Relaxed structures from a DFT study of interstitial H in amorphous In-Sn-Zn oxide (In:Sn:Zn = 1:1:1)

They can include metastable forms and reference structures, such as a clean host or a free molecule. Learned potentials proposed many of the starting structures, and made any amorphous part.

A periodic cell (HIn20O90Sn20Zn20, charge +1), relaxed in r2SCAN:
151
Lattice="12.4666 0 0 0 12.4666 0 0 0 12.4666" pbc="T T T"
Sn 5.601 3.144 0.114
O 4.248 9.545 0.078
O 11.352 5.366 0.338
O 7.098 9.591 0.296
O 12.176 10.794 0.295
Sn 10.191 10.996 0.296
Zn 0.967 5.62 0.42
O 8.925 6.704 0.654
O 5.76 12.139 0.732
Sn 10.918 7.39 0.767
Zn 1.302 11.761 0.795
O 4.086 2.071 1.013
O 0.564 7.6 1.033
H 4.5 9.66 1.065
In 8.799 1.52 1.172
Zn 2.219 2.603 1.168
O 10.487 2.729 1.19
O 5.334 4.813 1.219
O 8.616 11.81 1.232
Zn 7.869 8.152 1.333
O 10.12 9.219 1.379
O 0.885 1.137 1.494
O 6.754 2.16 1.522
O 1.803 4.458 1.713
Zn 3.573 5.512 1.678
O 1.977 10.246 1.944
Sn 6.845 10.821 1.913
In 10.325 4.587 2.101
Zn 6.887 5.385 2.123
O 3.147 7.526 2.067
Sn 5.264 0.992 2.362
O 4.918 9.986 2.469
O 8.296 4.299 2.608
O 6.576 7.16 2.622
O 10.678 6.624 2.675
O 3.495 0.25 2.821
Zn 4.835 8.056 2.803
Sn 1.383 8.353 2.765
O 7.853 9.44 2.968
O 8.809 1.335 3.301
Zn 9.834 9.709 3.294
O 11.922 3.991 3.394
Sn 3.262 10.887 3.423
O 11.556 12.127 3.414
O 6.408 12.091 3.481
In 0.706 1.063 3.61
Sn 1.363 4.653 3.695
O 12.128 9.014 3.682
O 5.406 2.455 3.792
O 3.403 4.967 3.844
O 0.852 6.611 3.763
O 2.098 2.678 3.895
In 7.592 2.89 4.019
O 2.534 9.152 4.276
Sn 11.418 7.203 4.481
In 7.329 7.963 4.455
Sn 10.069 0.49 4.579
Zn 12.387 10.756 4.583
O 1.65 11.851 4.603
O 9.541 11.027 4.734
O 5.067 7.951 4.771
O 9.647 8.225 4.78
Sn 3.865 3.079 4.866
O 11.729 1.686 5.088
O 9.398 3.37 5.076
Zn 4.218 6.196 5.122
Sn 11.336 3.695 5.319
O 4.281 10.952 5.313
Zn 6.351 11.252 5.34
O 10.69 5.657 5.559
O 0.795 4.42 5.71
Sn 3.732 9.05 5.918
O 7.003 3.067 6.037
O 7.241 6.452 5.956
O 7.283 9.473 5.973
O 4.617 4.539 6.06
O 9.105 0.93 6.329
O 3.551 1.723 6.312
O 12.437 7.413 6.269
In 9.47 9.668 6.35
O 11.843 10.292 6.432
O 3.248 7.165 6.517
In 2.617 12.237 6.455
Zn 9.124 6.083 6.587
Sn 8.857 2.87 7
O 2.21 9.981 6.981
Sn 6.321 4.702 7.142
O 10.887 3.359 7.299
O 6.488 11.879 7.254
In 0.538 5.617 7.404
Sn 0.624 8.877 7.373
In 6.891 8.036 7.572
O 0.94 0.451 7.703
O 8.284 4.708 7.724
O 9.08 7.851 7.682
O 4.831 9.1 7.668
Zn 8.244 0.024 7.868
O 9.483 10.893 8.012
Zn 4.146 2.262 8.066
O 5.684 6.407 8.197
In 11.557 11.457 8.21
In 12.264 2.179 8.314
O 3.715 11.976 8.305
O 1.62 7.337 8.419
O 5.599 3.373 8.479
Sn 3.716 7.105 8.482
Sn 5.402 10.871 8.549
O 1.018 3.821 8.579
O 10.805 0.796 8.847
O 8.326 2.047 8.796
O 11.742 9.12 8.838
O 11.723 6.096 8.953
In 10.297 7.572 9.349
O 6.977 9.405 9.252
O 3.38 5.321 9.362
O 2.88 1.974 9.532
In 2.082 12.42 9.577
Zn 8.632 10.37 9.739
Zn 6.787 2.767 9.858
O 0.368 11.395 9.854
O 8.161 12.219 10.09
O 9.414 5.833 10.198
Zn 0.779 7.05 10.2
O 4.212 7.872 10.249
Sn 9.558 1.312 10.347
Sn 2.191 3.873 10.252
O 5.408 11.092 10.528
O 11.104 2.787 10.552
In 11.218 4.858 10.656
O 1.544 8.713 10.853
In 12.241 9.734 10.94
O 0.859 5.26 10.97
O 10.04 10.112 10.989
O 5.56 1.674 11.102
In 4.699 5.743 11.06
In 5.892 8.976 11.131
O 6.59 4.297 11.195
O 11.344 7.727 11.256
Zn 6.779 0.186 11.392
Zn 3.571 1.612 11.42
O 3.869 3.758 11.453
In 7.942 5.826 11.527
O 8.197 1.975 11.65
O 1.384 2.626 11.738
O 6.295 7.003 11.657
O 2.614 12.312 11.691
O 10.519 0.458 12.013
Zn 4.248 11.455 12.091
O 3.055 6.159 12.314
In 11.982 1.968 12.447
In 2.709 8.159 12.385

A periodic cell (HIn20O90Sn20Zn20, charge +1), relaxed in HSE06:
151
Lattice="12.4666 0 0 0 12.4666 0 0 0 12.4666" pbc="T T T"
In 11.954 1.991 0.018
Sn 5.594 3.144 0.117
O 4.226 9.534 0.054
O 12.189 10.808 0.239
O 7.06 9.577 0.289
Sn 10.211 10.999 0.281
O 11.33 5.378 0.356
Zn 0.942 5.621 0.439
O 8.912 6.721 0.646
O 5.771 12.144 0.72
Sn 10.903 7.401 0.774
Zn 1.304 11.766 0.788
O 4.088 2.068 1.007
H 4.492 9.652 1.027
O 0.552 7.603 1.061
In 8.792 1.499 1.202
Zn 2.213 2.601 1.159
O 5.319 4.8 1.227
O 8.631 11.79 1.227
O 10.464 2.719 1.251
Zn 7.83 8.144 1.334
O 10.151 9.243 1.382
O 0.872 1.14 1.511
O 6.748 2.162 1.52
O 1.796 4.459 1.729
Zn 3.557 5.508 1.671
Sn 6.839 10.819 1.89
O 1.972 10.237 1.95
In 10.308 4.599 2.113
O 3.133 7.525 2.08
Zn 6.858 5.373 2.151
Sn 5.27 0.988 2.351
O 4.909 9.994 2.445
O 6.564 7.157 2.636
O 8.287 4.313 2.65
O 10.674 6.636 2.675
O 3.515 0.234 2.807
Zn 4.824 8.077 2.811
Sn 1.38 8.348 2.787
O 7.836 9.442 2.956
O 8.799 1.317 3.334
Zn 9.806 9.726 3.297
O 11.918 4.016 3.397
Sn 3.267 10.882 3.41
O 6.404 12.082 3.452
O 11.565 12.143 3.467
In 0.709 1.065 3.627
Sn 1.358 4.653 3.707
O 12.152 9.011 3.71
O 5.406 2.438 3.794
O 0.846 6.607 3.773
O 2.087 2.682 3.921
O 3.385 4.955 3.867
In 7.601 2.885 4.035
O 2.554 9.153 4.266
Sn 11.417 7.213 4.481
In 7.317 7.972 4.452
Sn 10.075 0.502 4.607
Zn 12.404 10.757 4.611
O 1.673 11.86 4.6
O 5.058 7.956 4.773
O 9.655 8.241 4.781
O 9.548 11.043 4.755
Sn 3.87 3.076 4.853
O 11.733 1.711 5.096
O 9.405 3.353 5.086
Zn 4.221 6.191 5.133
Sn 11.326 3.717 5.304
O 4.277 10.945 5.301
Zn 6.345 11.247 5.331
O 10.672 5.667 5.528
O 0.772 4.432 5.718
O 7.238 6.465 5.939
Sn 3.73 9.049 5.918
O 7.031 3.062 6.045
O 4.655 4.522 6.031
O 7.292 9.467 5.966
O 3.556 1.737 6.305
O 12.418 7.41 6.281
O 9.155 0.944 6.374
In 9.466 9.669 6.351
In 2.653 12.235 6.438
O 3.259 7.168 6.523
O 11.86 10.296 6.461
Zn 9.115 6.109 6.565
Sn 8.876 2.883 7.012
O 2.203 9.947 6.964
Sn 6.336 4.7 7.126
O 10.905 3.369 7.284
O 6.494 11.868 7.252
In 0.519 5.614 7.414
Sn 0.619 8.866 7.385
In 6.886 8.037 7.564
O 4.851 9.117 7.64
O 0.982 0.452 7.666
O 8.289 4.72 7.697
O 9.072 7.858 7.688
Zn 8.244 0.028 7.881
O 9.508 10.896 8.003
Zn 4.139 2.297 8.062
In 12.326 2.162 8.165
O 5.677 6.401 8.151
In 11.554 11.468 8.21
O 3.717 11.954 8.287
O 1.618 7.311 8.407
O 5.617 3.385 8.463
Sn 3.712 7.067 8.47
Sn 5.406 10.862 8.533
O 1.009 3.812 8.588
O 8.377 2.104 8.827
O 11.734 9.063 8.838
O 10.916 0.829 8.916
O 11.716 6.067 8.969
O 6.979 9.394 9.246
In 10.299 7.543 9.338
O 3.366 5.305 9.373
O 2.87 1.977 9.528
In 2.098 12.414 9.557
Zn 8.632 10.381 9.727
O 0.451 11.282 9.744
Zn 6.797 2.799 9.857
O 8.184 12.247 10.029
O 9.403 5.844 10.213
Zn 0.781 7.029 10.194
O 4.221 7.857 10.201
Sn 2.165 3.861 10.266
Sn 9.586 1.329 10.359
O 5.42 11.078 10.5
O 11.012 2.828 10.683
In 11.197 4.866 10.682
O 1.525 8.675 10.882
In 12.236 9.715 10.915
O 0.844 5.245 10.986
O 10.045 10.134 10.981
O 5.562 1.697 11.095
In 4.664 5.753 11.071
In 5.874 8.965 11.106
O 6.615 4.288 11.233
O 11.313 7.731 11.27
Zn 6.821 0.232 11.381
Zn 3.579 1.618 11.405
O 3.854 3.768 11.458
In 7.928 5.847 11.524
O 6.272 6.993 11.627
O 8.191 1.881 11.681
O 1.358 2.624 11.747
O 2.632 12.315 11.661
O 10.538 0.455 12.02
Zn 4.271 11.451 12.062
O 3.044 6.185 12.319
In 2.665 8.171 12.433

A periodic cell (HIn20O90Sn20Zn20, charge -1), relaxed in r2SCAN:
151
Lattice="12.4666 0 0 0 12.4666 0 0 0 12.4666" pbc="T T T"
In 11.98 2.012 0.007
In 2.687 8.232 0.008
Sn 5.53 3.119 0.111
O 4.294 9.427 0.07
O 7.171 9.653 0.251
Sn 10.255 11.056 0.3
O 11.36 5.389 0.385
Zn 0.994 5.647 0.444
O 8.937 6.727 0.683
Zn 1.418 11.764 0.713
Sn 10.926 7.417 0.804
O 5.76 12.114 0.781
O 4.091 1.98 1.043
In 8.801 1.567 1.072
Zn 2.259 2.615 1.053
O 0.555 7.565 1.09
O 10.485 2.799 1.195
O 5.282 4.775 1.239
Zn 7.712 8.094 1.242
H 3.092 11.949 1.222
O 8.674 11.83 1.279
O 6.78 2.151 1.441
O 10.31 9.311 1.389
O 0.897 1.168 1.47
O 1.8 4.436 1.719
Zn 3.555 5.528 1.7
Sn 6.884 10.812 1.92
O 1.877 10.131 1.98
In 10.316 4.633 2.141
O 3.129 7.46 2.147
Zn 6.802 5.369 2.158
Sn 5.332 0.987 2.399
O 8.274 4.361 2.616
O 6.495 7.165 2.579
O 10.684 6.656 2.742
Zn 4.798 8.191 2.708
O 5.026 10.088 2.687
Sn 1.381 8.308 2.833
O 7.899 9.367 2.913
O 8.884 1.435 3.24
Zn 9.853 9.656 3.292
Sn 3.265 10.934 3.324
O 11.558 12.08 3.337
O 3.723 0.397 3.378
O 11.915 4.029 3.424
O 6.581 12.148 3.488
In 0.702 1.061 3.56
O 5.495 2.575 3.72
Sn 1.376 4.631 3.712
O 12.114 8.99 3.719
O 0.862 6.587 3.843
O 2.077 2.672 3.93
O 3.412 4.934 3.852
In 7.645 2.925 4.016
O 2.566 9.186 4.251
In 7.277 7.955 4.421
Sn 10.07 0.444 4.472
O 1.617 11.846 4.547
Sn 11.448 7.22 4.576
Zn 12.41 10.731 4.558
O 5.053 7.922 4.748
O 9.531 10.997 4.716
Sn 3.901 3.035 4.81
O 9.647 8.191 4.836
O 11.703 1.671 4.988
O 9.418 3.514 5.091
Zn 4.251 6.168 5.114
Sn 11.384 3.667 5.35
O 4.282 10.935 5.33
Zn 6.298 11.236 5.279
O 0.818 4.415 5.737
O 10.826 5.674 5.745
O 7.248 6.392 5.878
Sn 3.716 9.032 5.891
O 7.273 9.459 5.949
O 7.041 3.008 6.036
O 4.654 4.491 6.042
O 9.202 0.938 6.257
O 3.609 1.73 6.292
O 0.043 7.561 6.324
In 2.722 12.238 6.323
In 9.457 9.653 6.374
O 11.8 10.306 6.4
Zn 9.104 6.077 6.527
O 3.244 7.124 6.506
O 2.213 9.995 6.9
Sn 8.889 2.864 6.973
Sn 6.347 4.665 7.127
O 6.478 11.863 7.219
O 10.908 3.242 7.306
In 0.484 5.715 7.367
In 6.851 8.048 7.561
Sn 0.62 9.026 7.566
Zn 8.206 0.053 7.719
O 0.906 0.55 7.661
O 8.311 4.686 7.714
O 8.99 7.818 7.68
O 4.828 9.089 7.651
Zn 4.195 2.275 8.047
O 9.447 10.987 7.99
In 11.538 11.608 7.993
O 5.697 6.377 8.131
O 3.761 12.013 8.19
In 12.289 2.255 8.494
O 5.707 3.312 8.487
Sn 3.713 7.048 8.457
O 1.627 7.38 8.47
Sn 5.395 10.862 8.539
O 1.037 3.905 8.566
O 8.381 1.903 8.705
O 11.488 8.965 8.789
O 11.707 6.046 8.995
O 11.018 0.699 9.156
O 0.662 10.774 9.15
In 10.197 7.441 9.349
O 6.968 9.456 9.255
O 3.431 5.275 9.374
In 2.066 12.319 9.383
O 2.878 2.003 9.452
Zn 8.616 10.459 9.749
Zn 6.878 2.762 9.929
Sn 2.203 3.863 10.238
O 9.363 5.725 10.238
Zn 0.773 7.017 10.229
O 4.271 7.797 10.186
O 8.138 12.259 10.323
Sn 9.535 1.329 10.367
O 11.155 2.815 10.519
O 5.287 11.114 10.516
In 11.22 4.871 10.738
In 12.162 9.715 10.773
O 1.451 8.665 10.94
O 0.873 5.242 11.006
O 10.058 10.221 10.977
O 5.599 1.66 11.104
In 4.688 5.784 11.114
O 6.465 4.356 11.205
In 5.82 9.012 11.171
Zn 3.624 1.481 11.254
O 11.248 7.72 11.276
O 2.579 12.285 11.379
Zn 6.556 12.447 11.394
O 8.322 2.375 11.528
O 3.808 3.719 11.514
In 7.92 5.771 11.605
O 1.352 2.607 11.691
O 6.333 7.044 11.741
O 10.426 0.573 12.112
O 3.041 6.207 12.332
Zn 4.023 11.29 12.408
O 12.257 11.017 12.453

A periodic cell (HIn20O90Sn20Zn20, charge -1), relaxed in HSE06:
151
Lattice="12.4666 0 0 0 12.4666 0 0 0 12.4666" pbc="T T T"
In 11.967 2.014 0.015
O 4.262 9.433 0.015
O 12.244 10.995 0.004
Sn 5.534 3.122 0.124
O 7.131 9.643 0.26
Sn 10.248 11.048 0.281
O 11.339 5.391 0.382
Zn 0.973 5.646 0.457
O 8.923 6.738 0.673
Zn 1.392 11.767 0.739
Sn 10.915 7.417 0.803
O 5.754 12.12 0.776
In 8.797 1.555 1.072
O 4.099 1.997 1.056
Zn 2.253 2.607 1.056
O 0.541 7.565 1.103
O 10.472 2.795 1.196
O 8.667 11.825 1.242
H 3.065 11.962 1.23
O 5.289 4.764 1.259
Zn 7.721 8.112 1.263
O 6.778 2.145 1.444
O 10.293 9.311 1.382
O 0.874 1.181 1.492
O 1.802 4.442 1.731
Zn 3.553 5.521 1.688
Sn 6.862 10.815 1.907
O 1.869 10.145 2.023
In 10.313 4.629 2.14
O 3.121 7.469 2.127
Zn 6.807 5.374 2.176
Sn 5.327 0.983 2.392
O 8.281 4.359 2.635
O 6.501 7.172 2.594
O 10.682 6.654 2.729
Zn 4.788 8.195 2.725
O 5.003 10.093 2.663
Sn 1.385 8.311 2.832
O 7.878 9.389 2.921
O 8.882 1.412 3.244
Zn 9.836 9.666 3.294
Sn 3.263 10.928 3.34
O 3.727 0.379 3.362
O 11.916 4.045 3.422
O 11.575 12.092 3.384
O 6.565 12.139 3.469
In 0.709 1.062 3.581
O 5.496 2.552 3.731
Sn 1.374 4.633 3.717
O 12.136 8.981 3.734
O 0.861 6.586 3.832
O 2.077 2.679 3.948
O 3.4 4.929 3.873
In 7.656 2.91 4.014
O 2.582 9.175 4.256
In 7.263 7.971 4.427
Sn 10.079 0.459 4.487
Sn 11.449 7.217 4.559
Zn 12.418 10.729 4.582
O 1.632 11.859 4.576
O 9.554 11.011 4.728
Sn 3.908 3.042 4.802
O 5.047 7.932 4.753
O 9.662 8.206 4.833
O 11.702 1.694 4.978
O 9.426 3.484 5.085
Zn 4.252 6.169 5.127
Sn 11.375 3.681 5.336
O 4.274 10.932 5.336
Zn 6.294 11.246 5.283
O 0.796 4.428 5.736
O 10.795 5.674 5.689
O 7.248 6.416 5.877
Sn 3.717 9.035 5.902
O 7.061 3.027 6.025
O 4.68 4.484 6.029
O 7.286 9.453 5.952
O 9.199 0.948 6.258
O 3.612 1.75 6.286
O 0.023 7.524 6.326
In 2.737 12.258 6.329
In 9.455 9.659 6.365
O 11.816 10.295 6.431
Zn 9.103 6.099 6.518
O 3.26 7.133 6.517
O 2.204 9.957 6.915
Sn 8.898 2.869 6.968
Sn 6.364 4.672 7.115
O 6.493 11.856 7.227
O 10.914 3.252 7.288
In 0.481 5.692 7.383
Sn 0.618 8.983 7.544
In 6.858 8.049 7.565
O 4.85 9.104 7.632
Zn 8.225 0.06 7.739
O 0.918 0.549 7.679
O 8.319 4.692 7.689
O 9 7.827 7.695
Zn 4.184 2.341 8.04
O 9.469 10.974 7.982
In 11.555 11.584 8.031
O 5.696 6.377 8.103
O 3.751 11.982 8.178
In 12.286 2.249 8.463
O 5.726 3.338 8.477
Sn 3.713 7.015 8.451
O 1.626 7.338 8.453
Sn 5.4 10.856 8.522
O 1.024 3.893 8.587
O 8.398 1.934 8.708
O 11.543 8.929 8.81
O 11.701 6.022 8.998
O 10.996 0.722 9.11
O 0.651 10.802 9.204
In 10.215 7.431 9.345
O 6.967 9.44 9.254
O 2.88 2.024 9.446
O 3.427 5.255 9.376
In 2.08 12.315 9.383
Zn 8.616 10.458 9.736
Zn 6.886 2.779 9.933
Zn 0.766 7.003 10.214
O 4.265 7.78 10.157
Sn 2.189 3.856 10.256
O 9.371 5.734 10.252
O 8.149 12.269 10.284
Sn 9.546 1.33 10.363
O 11.148 2.812 10.528
O 5.31 11.113 10.483
In 11.215 4.859 10.743
In 12.174 9.703 10.79
O 0.866 5.237 11.016
O 1.439 8.633 10.956
O 10.066 10.222 10.966
O 5.615 1.678 11.112
In 4.688 5.771 11.098
Zn 3.647 1.498 11.229
O 6.481 4.359 11.237
In 5.803 9.013 11.155
O 11.228 7.727 11.286
O 2.604 12.311 11.361
Zn 6.558 12.453 11.368
O 8.331 2.337 11.539
O 3.813 3.712 11.511
In 7.913 5.807 11.587
O 1.334 2.619 11.708
O 6.316 7.043 11.688
O 10.445 0.562 12.095
O 3.058 6.195 12.322
Zn 4.005 11.296 12.421
In 2.696 8.204 12.46

A periodic cell (HIn20O90Sn20Zn20, charge +1), relaxed in r2SCAN:
151
Lattice="12.4666 0 0 0 12.4666 0 0 0 12.4666" pbc="T T T"
Sn 5.585 3.153 0.099
O 4.44 9.342 0.101
O 7.215 9.595 0.188
O 11.364 5.382 0.335
O 12.226 10.818 0.281
Zn 0.997 5.657 0.405
Sn 10.269 11.061 0.369
O 8.936 6.737 0.6
Sn 10.925 7.401 0.76
Zn 1.356 11.774 0.791
O 5.745 12.081 0.778
O 4.085 2.046 0.991
O 0.55 7.618 1.043
In 8.794 1.565 1.087
Zn 2.229 2.619 1.136
O 10.507 2.752 1.183
O 5.31 4.801 1.227
O 8.59 11.81 1.21
Zn 7.868 8.089 1.389
O 10.149 9.246 1.387
O 0.903 1.139 1.484
O 6.752 2.146 1.477
O 1.794 4.457 1.699
Zn 3.561 5.525 1.682
O 2.038 10.245 1.923
Sn 6.844 10.891 2.033
In 10.323 4.601 2.095
Zn 6.846 5.381 2.138
O 3.127 7.505 2.107
Sn 5.252 1.022 2.367
O 8.281 4.312 2.579
O 6.539 7.179 2.584
Zn 4.824 8.185 2.649
O 10.647 6.639 2.669
O 5.041 10.085 2.715
Sn 1.383 8.357 2.774
O 3.497 0.281 2.872
O 7.865 9.427 2.914
O 8.844 1.36 3.226
Zn 9.873 9.681 3.301
O 11.917 4.005 3.385
Sn 3.282 10.903 3.441
O 11.56 12.101 3.361
O 6.464 12.219 3.548
In 0.718 1.056 3.59
Sn 1.358 4.654 3.685
O 12.123 9.015 3.685
O 5.397 2.513 3.756
O 3.393 4.961 3.834
O 0.837 6.611 3.763
O 2.09 2.681 3.898
In 7.601 2.876 3.984
O 2.509 9.186 4.288
In 7.254 7.994 4.445
Sn 10.07 0.482 4.512
Sn 11.407 7.194 4.481
Zn 12.388 10.757 4.587
O 1.634 11.857 4.61
O 5.038 7.965 4.715
O 9.543 11.019 4.707
O 9.637 8.225 4.777
Sn 3.857 3.084 4.868
O 11.721 1.672 5.035
O 9.397 3.379 5.046
Zn 4.236 6.21 5.062
Sn 11.339 3.677 5.304
O 4.25 10.987 5.367
Zn 6.305 11.296 5.365
O 10.687 5.644 5.555
O 0.789 4.41 5.702
O 7.236 6.471 5.926
Sn 3.731 9.052 5.911
O 7.001 3.053 6.001
O 4.615 4.554 6.047
O 7.274 9.502 5.958
O 9.105 0.927 6.256
O 3.554 1.724 6.315
O 12.41 7.398 6.278
In 9.462 9.673 6.342
O 11.831 10.279 6.432
Zn 9.104 6.086 6.545
O 3.236 7.154 6.471
In 2.597 12.243 6.466
Sn 8.854 2.858 6.961
O 2.2 9.959 7
Sn 6.318 4.671 7.128
O 10.885 3.321 7.28
O 6.484 11.905 7.274
In 0.516 5.583 7.402
Sn 0.617 8.852 7.378
In 6.883 8.04 7.558
O 4.856 9.104 7.639
O 0.922 0.432 7.735
O 8.285 4.694 7.691
O 9.072 7.852 7.674
Zn 8.26 0.042 7.802
O 9.471 10.913 8.012
Zn 4.168 2.226 8.077
O 5.691 6.38 8.156
In 11.579 11.454 8.203
O 3.7 11.966 8.304
In 12.231 2.17 8.378
Sn 3.7 6.994 8.414
O 1.612 7.288 8.406
O 5.638 3.325 8.47
Sn 5.388 10.871 8.54
O 1.033 3.781 8.567
O 8.317 1.97 8.732
O 11.729 9.119 8.843
O 10.773 0.76 8.857
O 11.729 6.07 8.963
O 3.392 5.23 9.324
In 10.297 7.533 9.329
O 6.981 9.417 9.251
O 2.914 1.919 9.557
In 2.092 12.373 9.612
Zn 8.643 10.424 9.731
Zn 6.832 2.753 9.877
O 0.347 11.391 9.889
Sn 2.196 3.815 10.245
O 9.416 5.798 10.191
Zn 0.83 7.024 10.216
O 4.184 7.772 10.155
O 8.148 12.236 10.243
Sn 9.541 1.327 10.343
O 11.168 2.766 10.498
O 5.348 11.076 10.528
In 11.226 4.844 10.672
O 1.541 8.695 10.885
In 12.224 9.707 10.947
O 0.876 5.224 10.964
In 5.79 8.902 11.028
O 5.608 1.661 11.118
In 4.671 5.734 11.056
O 9.946 10.107 11.106
O 6.524 4.326 11.167
O 11.329 7.732 11.242
Zn 6.614 0.037 11.367
Zn 3.627 1.517 11.429
O 3.85 3.742 11.472
In 7.932 5.799 11.509
O 8.315 2.263 11.581
O 6.3 6.996 11.648
O 1.392 2.57 11.719
O 2.689 12.23 11.724
O 10.491 0.502 12.056
H 8.043 9.882 12.234
O 3.041 6.186 12.316
Zn 4.192 11.182 12.273
In 2.766 8.215 12.419
In 11.994 1.985 12.45

A periodic cell (HIn20O90Sn20Zn20, charge +1), relaxed in HSE06:
151
Lattice="12.4666 0 0 0 12.4666 0 0 0 12.4666" pbc="T T T"
In 11.955 2.002 0.024
O 4.406 9.386 0.012
Sn 5.582 3.154 0.103
O 7.195 9.578 0.196
O 12.241 10.801 0.238
O 11.338 5.386 0.351
Zn 0.977 5.67 0.418
Sn 10.291 11.043 0.351
O 8.921 6.75 0.602
Sn 10.916 7.406 0.769
Zn 1.363 11.771 0.771
O 5.799 12.12 0.765
O 4.084 2.057 0.99
Zn 2.213 2.611 1.144
O 0.533 7.618 1.07
In 8.778 1.501 1.18
O 10.442 2.739 1.22
O 5.297 4.805 1.217
O 8.628 11.77 1.232
Zn 7.867 8.096 1.414
O 10.169 9.255 1.398
O 0.877 1.136 1.503
O 6.741 2.18 1.514
O 1.786 4.462 1.71
Zn 3.542 5.528 1.664
O 2.027 10.234 1.929
Sn 6.833 10.888 2.012
In 10.298 4.607 2.103
O 3.122 7.516 2.104
Zn 6.821 5.37 2.158
Sn 5.258 1.023 2.36
O 6.54 7.179 2.599
O 8.271 4.339 2.652
O 10.646 6.643 2.667
Zn 4.818 8.184 2.678
O 5.028 10.085 2.664
O 3.515 0.259 2.832
Sn 1.383 8.356 2.785
O 7.848 9.441 2.921
O 8.822 1.332 3.305
Zn 9.846 9.712 3.311
O 11.907 4.012 3.379
Sn 3.288 10.896 3.419
O 11.558 12.126 3.439
O 6.451 12.202 3.523
In 0.71 1.056 3.612
Sn 1.345 4.654 3.687
O 12.148 9.013 3.706
O 5.387 2.487 3.779
O 0.833 6.609 3.766
O 2.074 2.685 3.911
O 3.367 4.953 3.851
In 7.598 2.879 4.015
O 2.535 9.185 4.275
In 7.244 8.002 4.446
Sn 11.409 7.205 4.471
Sn 10.074 0.496 4.587
Zn 12.414 10.755 4.611
O 1.662 11.867 4.601
O 5.034 7.974 4.72
O 9.543 11.039 4.745
O 9.652 8.24 4.773
Sn 3.848 3.088 4.855
O 11.729 1.697 5.074
O 9.401 3.341 5.072
Zn 4.226 6.211 5.067
Sn 11.321 3.702 5.286
O 4.25 10.985 5.344
Zn 6.313 11.297 5.359
O 10.661 5.651 5.506
O 0.761 4.421 5.703
O 7.227 6.483 5.907
Sn 3.736 9.061 5.913
O 7.027 3.046 6.025
O 4.645 4.545 6.011
O 7.287 9.49 5.954
O 3.537 1.747 6.309
O 12.386 7.387 6.285
In 9.462 9.661 6.341
O 9.158 0.938 6.36
In 2.639 12.238 6.443
Zn 9.096 6.116 6.519
O 3.252 7.169 6.474
O 11.865 10.275 6.455
Sn 8.873 2.879 6.997
O 2.2 9.923 6.987
Sn 6.328 4.68 7.101
O 10.906 3.356 7.27
O 6.503 11.899 7.264
In 0.484 5.571 7.411
Sn 0.618 8.832 7.378
In 6.874 8.04 7.548
O 4.887 9.146 7.61
O 0.964 0.418 7.686
O 8.283 4.722 7.66
O 9.064 7.852 7.677
Zn 8.269 0.027 7.875
O 9.528 10.881 7.999
Zn 4.135 2.274 8.074
O 5.674 6.378 8.106
In 12.302 2.138 8.186
In 11.585 11.455 8.198
O 3.706 11.951 8.289
O 5.623 3.361 8.442
Sn 3.688 6.951 8.398
O 1.605 7.25 8.384
Sn 5.407 10.885 8.528
O 1.006 3.767 8.584
O 8.387 2.115 8.82
O 11.739 9.057 8.843
O 10.894 0.799 8.909
O 11.718 6.042 8.978
O 6.986 9.378 9.249
O 3.363 5.214 9.331
In 10.302 7.512 9.316
O 2.884 1.927 9.555
In 2.108 12.364 9.591
Zn 8.654 10.381 9.703
Zn 6.804 2.804 9.848
O 0.419 11.293 9.798
O 8.19 12.243 10.007
O 4.184 7.76 10.101
O 9.403 5.821 10.203
Zn 0.837 6.999 10.204
Sn 2.162 3.804 10.265
Sn 9.582 1.323 10.354
O 5.442 11.118 10.495
O 11.025 2.81 10.665
In 11.2 4.855 10.695
O 1.524 8.651 10.906
In 12.228 9.68 10.925
O 0.854 5.208 10.978
In 5.769 8.903 10.993
O 5.566 1.704 11.09
In 4.623 5.747 11.063
O 9.937 10.11 11.102
O 6.619 4.28 11.227
Zn 6.772 0.201 11.323
O 11.298 7.734 11.258
Zn 3.614 1.529 11.425
O 3.844 3.773 11.47
In 7.916 5.854 11.5
O 6.255 6.982 11.596
O 8.185 1.863 11.666
O 1.361 2.575 11.738
O 2.701 12.232 11.692
O 10.544 0.463 12.042
H 8.019 9.871 12.25
Zn 4.284 11.25 12.199
O 3.017 6.224 12.314
In 2.75 8.249 12.447
